First-principles data

1. α-cristobalite SiO2(101) surface with 4.9 NH2 groups per nm², etch step (*O)SiF3 + HF(g) + HF(g) → *OH + HF(g) + SiF4(g) (HF breaking the last Si-O back bond, with a second HF as the proton's relay; once the site has reacted with 2 HF), 1.63 nm² supercell: HSE06-D3(BJ)//r2SCAN+rVV10 (remark: the surface is metastable, as it has a lower form) calculated gap of the thin slab with its surface states (before the step) 6.13 eV, highest occupied level of the slab (before the step, relative to vacuum) -6.97 eV, lowest unoccupied level of the slab (before the step, relative to vacuum) -0.83 eV, calculated gap of the thin slab with its surface states (after the step, with any gaseous product gone) 5.79 eV, highest occupied level of the slab (after the step, with any gaseous product gone, relative to vacuum) -6.48 eV, lowest unoccupied level of the slab (after the step, with any gaseous product gone, relative to vacuum) -0.69 eV
2. (0001) surface of β-Si3N4 terminated by NH2 (6.0 nm⁻²) and NH (6.0 nm⁻²), etch step (*N)SiF3 + Cl2(g) → *NCl + SiClF3(g) (Cl2 breaking the last Si-N back bond; once the site has reacted with 2 HF; the site also has a dative bond), 1.50 nm² supercell: HSE06-D3(BJ)//r2SCAN+rVV10 (remark: the reference surface relaxed to a lower form) calculated gap of the thin slab with its surface states (before the step) 4.61 eV, highest occupied level of the slab (before the step, relative to vacuum) -5.58 eV, lowest unoccupied level of the slab (before the step, relative to vacuum) -0.98 eV
3. H-terminated Si(100)-(2×1) with one H per dimer atom, reaction Si-H* + InCl3 → Si-InCl2* + HCl (ligand exchange on a hydrogen-ended surface), 1.18 nm² surface cell: r2SCAN+rVV10 (remark: its k-points omit Γ, so the gap may be too wide; other bonds change too) calculated gap of the thin slab with its surface states (at the transition state) 1.66 eV, calculated gap of the thin slab with its surface states (after the step, with any gaseous product gone) 1.69 eV